Simulation summary

Cs4Ca4SbPAs2 (I4mm)
functional: DFT-HSE06
remark: doubtful: it includes the strain energy of another functional's geometry
energy of mixing ΔE_mix (reference states: Cs2Ca2PAs and Cs2Ca2SbAs, both in space group P4mm): 1.073 meV atom⁻¹